{"formula": "diamond cubic Si", "case": "complex of the Cr interstitial and substitutional Au, total magnetization (μB): 2 for q = +1, 3 for q = 0", "xc": "DD-r²SCAN", "remark": "may be a broken-symmetry spin state; such values missed their lab check", "lattice relaxation energy in charge state +1, starting from the relaxed structure of charge state 0 [eV]": 0.07, "dimensionless Huang–Rhys coupling constant S for the defect relaxing in charge state +1 from its charge 0 geometry": 2.6, "effective vibrational energy ħΩ of the charge +1 state along the +1/0 configuration coordinate [meV]": 28, "lattice relaxation energy in charge state 0, starting from the relaxed structure of charge state +1 [eV]": 0.07, "dimensionless Huang–Rhys coupling constant S for the defect relaxing in charge state 0 from its charge +1 geometry": 2.6, "effective vibrational energy ħΩ of the charge 0 state along the +1/0 configuration coordinate [meV]": 28}